First-principles data

According to BEEF-vdW on rescaled rev-vdW-DF2 geometries, a single Ni-for-Ti substitution 0.4 Å under the mixed Si–Ti termination of TiSi(210) (b shortest, a longest axis (b < c < a)) (remark: the same calculation in rev-vdW-DF2 missed its lab check on pure metals) has an E<sub>sub</sub> (Ni replacing Ti, vs. solid Ti and FM solid Ni) of 0.79 eV and a segregation energy E<sub>seg</sub> with respect to the same type of site at a depth of 5.1 Å (negative if this site is favoured) of -1.31 eV. According to r2SCAN+rVV10 on rescaled rev-vdW-DF2 geometries, Zn in place of one Ti atom 0.6 Å below the Si/Ti-terminated C54-TiSi2(131) surface (axes a < b < c) (remark: the same calculation in rev-vdW-DF2 missed its lab check on pure metals) has a substitution energy of Zn for Ti relative to bulk Zn and bulk Ti of 2.50 eV and a segregation energy E<sub>seg</sub> with respect to the same type of site at a depth of 4.6 Å (negative if this site is favoured) of -0.81 eV. At the r2SCAN+rVV10 on rescaled rev-vdW-DF2 geometries level, Cu(111) with one Cu atom 2.1 Å below the surface replaced by Nb (remark: the same calculation in rev-vdW-DF2 missed its lab check on pure metals) shows a substitution energy of Nb for Cu relative to bulk Nb and bulk Cu of 1.40 eV and a segregation energy E<sub>seg</sub> with respect to the same type of site at a depth of 4.1 Å (negative if this site is favoured) of 0.02 eV. At the r2SCAN+rVV10 on rescaled rev-vdW-DF2 geometries level, Ni substituted for one Ta atom 0.6 Å beneath the N-terminated (10-11) surface of ε-TaN (remark: the same calculation in rev-vdW-DF2 missed its lab check on pure metals) shows an E<sub>sub</sub> (Ni replacing Ta, vs. solid Ta and FM solid Ni) of 1.35 eV and a segregation energy E<sub>seg</sub> with respect to the same type of site at a depth of 3.7 Å (negative if this site is favoured) of -3.09 eV. At the PBEsol on r2SCAN geometries level, K on Ru's site in amorphous Ru37Ta37N26 (mean over sites) (remark: not checked against measurements; a learned potential made the glass; only 2 sites gave a value) shows an E<sub>sub</sub> (vs. bulk K and bulk Ru) of 4.57 eV. At the rev-vdW-DF2 level, Ir substituting for one Mo atom at a depth of 4.6 Å in Si-terminated hexagonal MoSi<sub>2</sub>(10-11) (remark: this method missed its lab check on pure metals) shows a substitution energy of Ir for Mo relative to bulk Ir and bulk Mo of 0.62 eV. At the RPBE on r2SCAN geometries level, Ge_Ta substitutional defect in amorphous Ni<sub>50</sub>Ta<sub>50</sub> (mean value over the sites sampled) (remark: not checked against measurements; a learned potential made the glass; only 2 sites gave a value) shows an E<sub>sub</sub> (vs. bulk Ge and bulk Ta) of -0.48 eV. At the r2SCAN+rVV10 on rescaled rev-vdW-DF2 geometries level, Br-doped ferromagnetic Ni(100) (one Ni site substituted, 1.7 Å below the surface) (bromine relaxes away from the ideal site) (remark: the same calculation in rev-vdW-DF2 missed its lab check on pure metals; metastable, as the impurity lies over 1 eV lower away from the site) shows a formation energy of substitutional Br on the Ni site, with μ_Br from gas-phase HBr − ½ H<sub>2</sub> and μ_Ni from ferromagnetic bulk Ni of 2.89 eV and a segregation energy E<sub>seg</sub> with respect to the same type of site at a depth of 5.2 Å (negative if this site is favoured) of -0.22 eV. According to BEEF-vdW on rescaled rev-vdW-DF2 geometries, one palladium atom substituting for nickel in the uppermost plane of the nickel-terminated (100) face of delta-Ni<sub>2</sub>Si (b < a < c setting) (remark: the same calculation in rev-vdW-DF2 missed its lab check on pure metals; the clean slab may be magnetic) has a formation energy of substitutional Pd on the Ni site, referenced to solid Pd and ferromagnetic solid Ni of -0.42 eV. At the rev-vdW-DF2 level, Ir in place of one Al atom 5.3 Å below the Al-terminated Al3Ta(110) surface (remark: this method missed its lab check on pure metals) shows a substitution energy of Ir for Al relative to bulk Ir and bulk Al of -0.15 eV. At the RPBE on rescaled rev-vdW-DF2 geometries level, W in place of one N atom 2.1 Å below the TiN(100) surface (W relaxes off the site) (remark: the same calculation in rev-vdW-DF2 missed its lab check on pure metals; run without spin, though it may be magnetic; metastable, as a structure with a displaced host atom lies over 1 eV lower) shows a defect formation energy of substitutional W at N site, referenced to elemental solid W and gaseous NH<sub>3</sub> minus 3/2 H<sub>2</sub> of 10.46 eV and a segregation energy E<sub>seg</sub> with respect to the same type of site at a depth of 4.3 Å (negative if this site is favoured) of 0.39 eV. At the rev-vdW-DF2 level, antisite ruthenium on the aluminum sublattice of RuAl at 4.2 Å depth from the Al/Ru-terminated (110) surface (remark: this method missed its lab check on pure metals; magnetic, but relaxed without spin) shows a substitution energy of Ru for Al relative to bulk Ru and bulk Al of 2.17 eV. According to BEEF-vdW on rescaled rev-vdW-DF2 geometries, Ir in place of one Zr atom 4.6 Å below the Si-terminated ZrSi2(021) surface (axes c < a < b) (remark: the same calculation in rev-vdW-DF2 missed its lab check on pure metals) has a substitution energy of Ir for Zr relative to bulk Ir and bulk Zr of 2.72 eV. According to RPBE on rescaled rev-vdW-DF2 geometries, Rh in place of one Ti atom 4.0 Å below the Al-terminated Al3Ti(110) surface (remark: the same calculation in rev-vdW-DF2 missed its lab check on pure metals) has a substitution energy of Rh for Ti relative to bulk Rh and bulk Ti of -0.53 eV. At the r²SCAN level, Ge on Ta's site in amorphous Cu50Ta50 (mean over sites) (remark: not checked against measurements; a learned potential made the glass; only 2 sites gave a value) shows an E<sub>sub</sub> (vs. bulk Ge and bulk Ta) of -0.26 eV. At the r²SCAN level, Mg on Ru's site in amorphous Ru70Ta30 (mean over sites) (remark: not checked against measurements; a learned potential made the glass) shows an E<sub>sub</sub> (vs. bulk Mg and bulk Ru) of 0.72 eV.